| formula | symmetry | theory | result |
|---|---|---|---|
| W2CoPt8 | C2/m | r²SCAN | spontaneous magnetization 0.16 T; spin polarization of the density of states at the Fermi level 1 % |
| Mn2CrGa | Fm-3m | r²SCAN | spontaneous magnetization 0.84 T; spin polarization of the density of states at the Fermi level -26 % |
| Pb2Sb2O7 | Fd-3m | r²SCAN | spontaneous magnetization 0.013 T; spin polarization of the density of states at the Fermi level -89 % |
| K4NiF6 | R-3c | r2SCAN+U | spontaneous magnetization 0.13 T |
| fcc Sc | - | r²SCAN | spontaneous magnetization 0.42 T; spin polarization of the density of states at the Fermi level 42 % |
| CoNi7Pt4 | P-1 | r²SCAN | spontaneous magnetization 0.72 T; spin polarization of the density of states at the Fermi level -66 % |
| Ni6SnTe2 | I4mm | r²SCAN | spontaneous magnetization 0.018 T; spin polarization of the density of states at the Fermi level 12 % |
| NiPdPt4 | P4/mmm | r²SCAN | spontaneous magnetization 0.35 T; spin polarization of the density of states at the Fermi level -36 % |
| C18H18CuN8O16 | P-1 | r2SCAN+rVV10 | spontaneous magnetization 0.020 T |
| Ca2FeRhO6 | P-1 | r2SCAN+U | spontaneous magnetization 0.21 T; spin polarization of the density of states at the Fermi level -100 % |
| HfFePt2 | I4/mmm | r²SCAN | spontaneous magnetization 0.53 T; spin polarization of the density of states at the Fermi level -26 % |
| Cs2TlCeF6 | Fm-3m | r2SCAN+U | spontaneous magnetization 0.048 T |